First-principles data

r²SCAN+rVV10 predicts that WTaSe₂Te₂ (space group P3m1, trigonal) (remark: doubtful: it includes the strain energy of another functional's geometry) has a ΔHf of -0.45 eV/atom.
PBE predicts that scandium gallium aluminum nitride (ScGaAl₂N₄) (space group Cm, monoclinic) (under 7.5 GPa) has a conduction-band effective mass of 0.30 mₑ.